Simulation summary

Lu5Se4S (I4/mmm) (-3% biaxial strain in the (001) plane) was studied in PBEsol, where its near-Fermi-level density of states (DOS, window half-width ≈ 0.2 eV) equals 0.320 states/eV per atom and its average in-plane stress (tensile positive) equals -6.988 GPa.

CuDyPb (P4222) was studied in PET-OMat-S (machine-learned potential), where its atomic volume equals 26 Å³ per atom.

Al2C2Cr3Hf (P3m1) was studied in PBEsol, where its lowest zone-center optical phonon frequency (negative if imaginary) equals 85.13 cm-1.

Within PBEsol, Nb7W (I4/mmm) is found to have a density ρ of 10.06 g/cm³, a mean nearest-neighbour (NN) spacing of 2.809 Å, an a of 4.598 Å, a lattice parameter c of 13.03 Å and an avg. NN distance at the W site (8 neighbors) of 2.803 Å.

C7H7N5O2S (P-1) (at 6 gigapascals) was studied in r²SCAN+D3(BJ), where its longest H bond length in the first coordination shell equals 1.081 Å and its ΔV/V0 equals -19.28 %.

Within HSE06+D3(BJ), C5H8N4O4 (Cc) (at 6 gigapascals) is found to have a calculated band gap of 4.6 eV.

Within HSE06, CaPb3Ge2O8 (C2) is found to have a me* of 1.21 m_0.

Within r2SCAN, Na2LiSbSe4 (I-4) is found to have an absorption edge at α = 10 μm⁻¹ of 2.386 eV, a spectral reflectance at 589 nm of 23.44 %, a refractive index at 589 nm of 2.876, an imaginary refractive index (589 nm) of 0.042, a refractive index at 193 nm of 1.693 and an imaginary refractive index (193 nm) of 0.999.

Within PET-OMat-S (machine-learned potential), S2SeSn5Te2 (C2/m) is found to have a lowest zone-center optical phonon frequency (negative if imaginary) of -53.23 cm-1.

CsK2O2Rh (I4/mmm) (+3% biaxial strain parallel to (001), zero out-of-plane strain) was studied in SCAN+rVV10, where its maximum site-projected spin moment equals 1.384 μB.

Nb2PtPd3 (Pmm2) (-1.5% biaxial strain in the (100) plane) was studied in PET-OMAD-S (machine-learned potential), where its elastic strain energy equals 7.041 meV per atom and its average in-plane stress (tensile positive) equals -4.745 GPa.

B2FeMo2 (P4/mbm) (+0.8% biaxial strain parallel to (110)) was studied in mBEEF, where its magnetization M equals 0.4 Bohr magnetons per atom.

VMn2Si (P4/mmm) (+1.5% biaxial strain in the (001) plane) was studied in PBEsol, where its near-Fermi-level density of states (DOS, window half-width ≈ 0.2 eV) equals 0.796 states/eV per atom, its avg. Fermi velocity vF equals 2.407 10⁵ m/s, its spin polarisation in the vicinity of the Fermi level equals -55.11 %, its maximum site-projected spin moment equals 0.567 μB, its magnetocrystalline anisotropy energy (positive for an easy axis) equals 0.000 meV per atom and its E_MCA/V (easy axis positive) equals 0.003 MJ/m³.

Within rev-vdW-DF2, F5O2Pd (P1) (-2.4% strain applied along the [001] axis) is found to have an atomic volume of 13 Å³ per atom.

EuNi (Cmcm) was studied in optPBE-vdW (remark: doubtful: the average over energy may be far from the value at the Fermi level itself, and can even change the other way), where its near-Fermi-level density of states (DOS, window half-width ≈ 0.2 eV) equals 3.592 states/eV per atom.

BGaSb2 (R3m) was studied in PET-OMat-S (machine-learned potential), where its VRH shear modulus G equals 35.07 GPa, its polycrystalline Young's modulus (Hill) equals 88.47 GPa, its C11 equals 106.3 GPa, its C12 equals 30.94 GPa, its C13 equals 37.64 GPa and its C33 equals 135.6 GPa.